{"compound": "amorphous indium gallium zinc oxide with an atomic ratio of In:Ga:Zn = 3:2:1", "system": "O atom (bonded to 2 In, 1 Ga and 1 Zn; to 2 In and 1 Ga without the defect; 3.28 Å from the defect) at an O vacancy (charge 0; the missing O was bonded to 2 In, 1 Ga and 1 Zn; nearest metals Zn at 1.5 Å, Ga at 1.7 Å, In at 2.2 Å, In at 2.7 Å and In at 3.2 Å)", "method": "DFT (r2SCAN)", "remark": "such values missed their lab check; a learned potential made the glass", "quadrupole coupling C_Q of ¹⁷O [MHz]": 3.61, "field-gradient asymmetry η": 0.85}
{"compound": "amorphous In-Ga oxide (In:Ga = 1:5)", "system": "O atom (bonded to 1 In and 2 Ga; 3.73 Å from the defect) at an O vacancy with one H 2.2 Å away (charge -1; as H on metal; the missing O was bonded to 3 Ga; the metals nearest to the vacant site are Ga at 1.5 Å, Ga at 1.6 Å, Ga at 2.2 Å, In at 3.2 Å and Ga at 3.4 Å)", "method": "LAK on r²SCAN geometries", "remark": "such values missed their lab check; a learned potential made the glass; metals trap two of the electrons, and in HSE06 such forms are almost never as stable as charge +1", "quadrupole coupling C_Q of ¹⁷O [MHz]": 6.39}
{"compound": "a-GaZnO (Ga:Zn = 5:1)", "system": "O atom (bonded to 3 Ga at 1.87 to 1.93 Å), defect-free, quenched sample 7", "method": "r²SCAN with semicore states", "remark": "such values missed their lab check; a learned potential made the glass", "quadrupole coupling C_Q of ¹⁷O [MHz]": 5.64}
{"compound": "a-GaZnO (Ga:Zn = 2:1)", "system": "O atom (bonded to 3 Ga; 3.61 Å from the defect) at interstitial H (charge -1; as a hydroxyl; nearest metals Ga at 2.4 Å, Zn at 2.5 Å, Zn at 2.6 Å, Zn at 2.6 Å and Ga at 2.7 Å)", "method": "HSE06 on r²SCAN geometries", "remark": "such values missed their lab check; a learned potential made the glass; metals trap two of the electrons; includes a lasting rearrangement of the glass", "quadrupole coupling C_Q of ¹⁷O [MHz]": 6.35}
{"compound": "amorphous indium gallium zinc oxide with an atomic ratio of In:Ga:Zn = 2:1:2", "system": "O atom (bonded to 3 In at 2.07 to 2.09 Å), defect-free, quenched sample 5", "method": "r²SCAN with semicore states", "remark": "such values missed their lab check; a learned potential made the glass", "quadrupole coupling C_Q of ¹⁷O [MHz]": 3.25}
{"compound": "a-InGaO (In:Ga = 1:1)", "system": "O atom (bonded to 2 In and 1 Ga at 1.82 to 2.12 Å), defect-free, quenched sample 5", "method": "r²SCAN with semicore states", "remark": "such values missed their lab check; a learned potential made the glass", "quadrupole coupling C_Q of ¹⁷O [MHz]": 4.47}
{"compound": "a-InZnO (In:Zn = 1:1)", "system": "O atom (bonded to 2 In and 2 Zn at 1.95 to 2.21 Å), defect-free, quenched sample 7", "method": "r²SCAN with semicore states", "remark": "such values missed their lab check; a learned potential made the glass", "quadrupole coupling C_Q of ¹⁷O [MHz]": 3.04}
{"compound": "a-GaZnO (Ga:Zn = 1:5)", "system": "O atom (bonded to 1 Ga and 3 Zn at 1.82 to 2.10 Å), defect-free, quenched sample 5", "method": "LAK on r²SCAN geometries", "remark": "such values missed their lab check; a learned potential made the glass", "quadrupole coupling C_Q of ¹⁷O [MHz]": 3.46}
{"compound": "amorphous indium gallium zinc oxide with an atomic ratio of In:Ga:Zn = 2:1:3", "system": "O atom (neighbours Zn at 1.94 Å (which has 5 O), Zn at 2.01 Å (4 O), In at 2.21 Å (6 O), In at 2.21 Å (5 O); 3.73 Å from the defect) at an O vacancy (charge 0; the missing O was bonded to 1 Ga and 3 Zn; nearest metals Ga at 1.6 Å, Zn at 1.7 Å, Zn at 1.9 Å, Zn at 2.4 Å and Zn at 3.4 Å)", "method": "DFT (r2SCAN)", "remark": "such values missed their lab check; a learned potential made the glass; the sign means little, as η is near 1", "quadrupole coupling C_Q of ¹⁷O [MHz]": 2.08, "field-gradient asymmetry η": 0.85}
{"compound": "a-InZnO (In:Zn = 5:1)", "system": "O atom (bonded to 3 In and 1 Zn; 3.11 Å from the defect) at an O vacancy holding one H (charge +1; as H on metal; the missing O was bonded to 3 In; nearest metals In at 2.0 Å, In at 2.3 Å, In at 2.3 Å, Zn at 3.0 Å and In at 3.4 Å)", "method": "DFT (r2SCAN)", "remark": "such values missed their lab check; a learned potential made the glass; the sign means little, as η is near 1", "quadrupole coupling C_Q of ¹⁷O [MHz]": -2.64, "field-gradient asymmetry η": 0.99}
{"compound": "amorphous indium gallium zinc oxide with an atomic ratio of In:Ga:Zn = 5:1:6", "system": "O atom (bonded to 3 In and 1 Zn; 3.94 Å from the defect) at an O vacancy with one H 2.4 Å away (charge -1; as H on metal; the missing O was bonded to 1 In and 2 Zn; the metals nearest to the vacant site are Zn at 1.5 Å, Zn at 1.6 Å, In at 2.4 Å, Zn at 2.8 Å and Zn at 2.9 Å)", "method": "HSE06 on r²SCAN geometries", "remark": "such values missed their lab check; a learned potential made the glass; it may ionize in a larger cell; metals trap two of the electrons, and in HSE06 such forms are almost never as stable as charge +1", "quadrupole coupling C_Q of ¹⁷O [MHz]": 2.70}
{"compound": "amorphous In-Zn oxide (In:Zn = 1:5)", "system": "O atom (bonded to 4 Zn; 3.74 Å from the defect) at interstitial H (charge -1; as a hydroxyl; nearest metals Zn at 2.5 Å, Zn at 2.6 Å, Zn at 2.6 Å, Zn at 2.7 Å and In at 2.7 Å)", "method": "HSE06 on r²SCAN geometries", "remark": "such values missed their lab check; a learned potential made the glass; it may ionize in a larger cell; metals trap two of the electrons, and in HSE06 such forms are almost never as stable as charge +1; includes a lasting rearrangement of the glass", "quadrupole coupling C_Q of ¹⁷O [MHz]": -2.14}
{"compound": "amorphous In-Zn oxide (In:Zn = 2:1)", "system": "O atom (bonded to 3 In and 1 Zn; 3.62 Å from the defect) at interstitial H (charge -1; as a hydroxyl; nearest metals In at 2.2 Å, In at 2.5 Å, Zn at 2.5 Å, In at 2.9 Å and Zn at 3.2 Å)", "method": "LAK on r²SCAN geometries", "remark": "such values missed their lab check; a learned potential made the glass; it may ionize in a larger cell; metals trap two of the electrons, and in HSE06 such forms are almost never as stable as charge +1", "quadrupole coupling C_Q of ¹⁷O [MHz]": 2.22}
{"compound": "amorphous indium gallium zinc oxide with an atomic ratio of In:Ga:Zn = 1:1:2", "system": "O atom (bonded to 2 Ga and 1 Zn; 3.11 Å from the defect) at an O vacancy with one H 2.2 Å away (charge -1; as H on metal; the missing O was bonded to 2 Ga and 1 Zn; the metals nearest to the vacant site are Ga at 1.6 Å, Zn at 1.7 Å, Ga at 2.7 Å, Zn at 3.1 Å and Zn at 3.2 Å)", "method": "HSE06 on r²SCAN geometries", "remark": "such values missed their lab check; a learned potential made the glass; metals trap two of the electrons, and in HSE06 such forms are almost never as stable as charge +1; includes a lasting rearrangement of the glass", "quadrupole coupling C_Q of ¹⁷O [MHz]": 4.28}
{"compound": "amorphous indium gallium zinc oxide with an atomic ratio of In:Ga:Zn = 1:1:4", "system": "O atom (neighbours Zn at 1.97 Å (which has 3 O), Ga at 1.97 Å (5 O), Zn at 2.03 Å (4 O), In at 2.19 Å (6 O); 2.66 Å from the defect) at an O vacancy with one H 3.4 Å away (charge -1; as H on metal; the missing O was bonded to 1 Ga and 2 Zn; the metals nearest to the vacant site are Zn at 1.6 Å, Zn at 1.7 Å, Zn at 2.1 Å, Zn at 2.2 Å and Zn at 3.3 Å)", "method": "DFT (r2SCAN)", "remark": "such values missed their lab check; a learned potential made the glass; it may ionize in a larger cell; metals trap two of the electrons, and in HSE06 such forms are almost never as stable as charge +1; includes a lasting rearrangement of the glass", "quadrupole coupling C_Q of ¹⁷O [MHz]": -2.52, "field-gradient asymmetry η": 0.38}
{"compound": "amorphous indium gallium zinc oxide with an atomic ratio of In:Ga:Zn = 1:3:2", "system": "O atom (bonded to 2 Ga and 1 Zn; 2.81 Å from the defect) at interstitial H (charge +1; as a hydroxyl; nearest metals Ga at 2.3 Å, Ga at 2.4 Å, Zn at 2.5 Å, Zn at 2.9 Å and Ga at 3.1 Å)", "method": "HSE06 on r²SCAN geometries", "remark": "such values missed their lab check; a learned potential made the glass; includes a lasting rearrangement of the glass", "quadrupole coupling C_Q of ¹⁷O [MHz]": 5.89}
{"compound": "amorphous indium gallium zinc oxide with an atomic ratio of In:Ga:Zn = 1:3:6", "system": "O atom (bonded to 1 Ga and 2 Zn at 1.83 to 1.93 Å), defect-free, quenched sample 7", "method": "LAK on r²SCAN geometries", "remark": "such values missed their lab check; a learned potential made the glass", "quadrupole coupling C_Q of ¹⁷O [MHz]": 3.79}
{"compound": "Ga2O3 in the amorphous state", "system": "O atom (bonded to 3 Ga; 3.45 Å from the defect) (the lower in coupling of 2 such) at an O vacancy with one H 2.4 Å away (charge -1; as H on metal; the missing O was bonded to 4 Ga; the metals nearest to the vacant site are Ga at 1.2 Å, Ga at 1.5 Å, Ga at 3.2 Å, Ga at 3.4 Å and Ga at 3.4 Å)", "method": "DFT (r2SCAN)", "remark": "such values missed their lab check; a learned potential made the glass; metals trap two of the electrons", "quadrupole coupling C_Q of ¹⁷O [MHz]": 4.27, "field-gradient asymmetry η": 0.62}
{"compound": "amorphous In-Ga oxide (In:Ga = 1:2)", "system": "O atom (bonded to 2 In and 2 Ga at 1.85 to 2.21 Å), defect-free, quenched sample 5", "method": "r²SCAN with semicore states", "remark": "such values missed their lab check; a learned potential made the glass", "quadrupole coupling C_Q of ¹⁷O [MHz]": -2.04}
{"compound": "InGaZnO4 in the amorphous state", "system": "O atom (bonded to 1 In, 2 Ga and 1 Zn; to 1 In, 2 Ga and 2 Zn without the defect; 3.96 Å from the defect) at an O vacancy with one H 2.3 Å away (charge -1; as H on metal; the missing O was bonded to 3 In and 1 Ga; the metals nearest to the vacant site are In at 1.9 Å, In at 1.9 Å, Ga at 2.1 Å, In at 2.6 Å and Ga at 3.6 Å)", "method": "HSE06 on r²SCAN geometries", "remark": "such values missed their lab check; a learned potential made the glass; it may ionize in a larger cell; metals trap two of the electrons, and in HSE06 such forms are almost never as stable as charge +1", "quadrupole coupling C_Q of ¹⁷O [MHz]": 2.59}
{"compound": "a-GaZnO (Ga:Zn = 1:1)", "system": "O atom (bonded to 2 Ga and 1 Zn; 2.86 Å from the defect) at an O vacancy holding one H (charge -1; as H on metal; the missing O was bonded to 2 Ga and 1 Zn; nearest metals Ga at 1.2 Å, Ga at 1.8 Å, Zn at 2.1 Å, Ga at 3.4 Å and Ga at 3.7 Å)", "method": "DFT (r2SCAN)", "remark": "such values missed their lab check; a learned potential made the glass; metals trap two of the electrons", "quadrupole coupling C_Q of ¹⁷O [MHz]": 5.12, "field-gradient asymmetry η": 0.74}
{"compound": "a-InZnO (In:Zn = 1:2)", "system": "O atom (bonded to 2 In and 2 Zn at 1.97 to 2.25 Å), defect-free, quenched sample 6", "method": "r²SCAN with semicore states", "remark": "such values missed their lab check; a learned potential made the glass", "quadrupole coupling C_Q of ¹⁷O [MHz]": 5.53}
{"compound": "amorphous In-Ga-Zn oxide (In:Ga:Zn = 1:2:1)", "system": "O atom (bonded to 1 Ga and 3 Zn; 3.01 Å from the defect) at interstitial H (charge -1; as a hydroxyl; nearest metals In at 2.5 Å, Zn at 2.6 Å, In at 2.7 Å, In at 2.7 Å and Zn at 2.8 Å)", "method": "LAK on r²SCAN geometries", "remark": "such values missed their lab check; a learned potential made the glass; it may ionize in a larger cell; metals trap two of the electrons, and in HSE06 such forms are almost never as stable as charge +1; includes a lasting rearrangement of the glass", "quadrupole coupling C_Q of ¹⁷O [MHz]": 1.99}
{"compound": "In2O3 in the amorphous state", "system": "O atom (bonded to 4 In; 2.60 Å from the defect) at an O vacancy holding two H (charge +2; as one H on metal and a hydroxyl; the missing O was bonded to 4 In; nearest metals In at 2.1 Å, In at 2.1 Å, In at 2.4 Å, In at 2.6 Å and In at 3.5 Å)", "method": "LAK on r²SCAN geometries", "remark": "such values missed their lab check; a learned potential made the glass", "quadrupole coupling C_Q of ¹⁷O [MHz]": 2.05}
{"compound": "amorphous indium gallium zinc oxide with an atomic ratio of In:Ga:Zn = 3:1:1", "system": "O atom (bonded to 4 In at 2.08 to 2.28 Å), defect-free, quenched sample 8", "method": "LAK on r²SCAN geometries", "remark": "such values missed their lab check; a learned potential made the glass", "quadrupole coupling C_Q of ¹⁷O [MHz]": -1.02}
{"compound": "amorphous indium gallium zinc oxide with an atomic ratio of In:Ga:Zn = 2:3:1", "system": "O atom (bonded to 1 In, 1 Ga and 1 Zn; 2.89 Å from the defect) at an O vacancy holding one H (charge +1; as H on metal; the missing O was bonded to 1 In, 2 Ga and 1 Zn; nearest metals Ga at 1.8 Å, Zn at 2.2 Å, In at 2.4 Å, Ga at 3.1 Å and Zn at 3.5 Å)", "method": "DFT (r2SCAN)", "remark": "such values missed their lab check; a learned potential made the glass; includes a lasting rearrangement of the glass", "quadrupole coupling C_Q of ¹⁷O [MHz]": 6.63, "field-gradient asymmetry η": 0.84}
{"compound": "amorphous In-Ga oxide (In:Ga = 2:1)", "system": "O atom (bonded to 2 In and 2 Ga; to 1 In and 2 Ga without the defect; 2.94 Å from the defect) at an O vacancy holding one H (charge +1; as H on metal; the missing O was bonded to 2 In and 2 Ga; nearest metals Ga at 1.8 Å, Ga at 2.6 Å, In at 2.7 Å, Ga at 3.5 Å and Ga at 3.5 Å)", "method": "DFT (r2SCAN)", "remark": "such values missed their lab check; a learned potential made the glass; includes a lasting rearrangement of the glass", "quadrupole coupling C_Q of ¹⁷O [MHz]": -2.17, "field-gradient asymmetry η": 0.61}
{"compound": "amorphous indium gallium zinc oxide with an atomic ratio of In:Ga:Zn = 1:4:1", "system": "O atom (bonded to 2 Ga and 1 Zn; 3.00 Å from the defect) (the higher in coupling of 2 such) at an O vacancy holding one H (charge +1; as H on metal; the missing O was bonded to 1 In, 2 Ga and 1 Zn; nearest metals Ga at 1.8 Å, In at 2.3 Å, Ga at 2.8 Å, Zn at 2.9 Å and Zn at 3.2 Å)", "method": "LAK on r²SCAN geometries", "remark": "such values missed their lab check; a learned potential made the glass", "quadrupole coupling C_Q of ¹⁷O [MHz]": 5.51}
{"compound": "a-GaZnO (Ga:Zn = 1:2)", "system": "O atom (bonded to 5 Zn; to 4 Zn without the defect; 3.34 Å from the defect) at interstitial H (charge -1; as a hydroxyl; nearest metals Zn at 2.4 Å, Zn at 2.6 Å, Zn at 2.6 Å, Zn at 2.6 Å and Zn at 2.7 Å)", "method": "DFT (r2SCAN)", "remark": "such values missed their lab check; a learned potential made the glass; metals trap two of the electrons, and in HSE06 such forms are almost never as stable as charge +1; includes a lasting rearrangement of the glass", "quadrupole coupling C_Q of ¹⁷O [MHz]": -4.18, "field-gradient asymmetry η": 0.10}
{"compound": "amorphous indium gallium zinc oxide with an atomic ratio of In:Ga:Zn = 5:1:3", "system": "O atom (bonded to 1 In and 2 Ga; 3.36 Å from the defect) at interstitial H (charge -1; as a hydroxyl; nearest metals Zn at 2.4 Å, Zn at 2.5 Å, In at 2.7 Å, In at 3.0 Å and Zn at 3.1 Å)", "method": "LAK on r²SCAN geometries", "remark": "such values missed their lab check; a learned potential made the glass; it may ionize in a larger cell; metals trap two of the electrons, and in HSE06 such forms are almost never as stable as charge +1", "quadrupole coupling C_Q of ¹⁷O [MHz]": 4.14}
{"compound": "amorphous indium gallium zinc oxide with an atomic ratio of In:Ga:Zn = 10:1:1", "system": "O atom (bonded to 3 In and 1 Zn; to 2 In and 1 Zn without the defect; 3.81 Å from the defect) at an O vacancy holding one H (charge +1; as H on metal; the missing O was bonded to 4 In; nearest metals In at 2.0 Å, In at 2.5 Å, In at 2.6 Å, In at 3.4 Å and In at 4.2 Å)", "method": "LAK on r²SCAN geometries", "remark": "such values missed their lab check; a learned potential made the glass", "quadrupole coupling C_Q of ¹⁷O [MHz]": 2.50}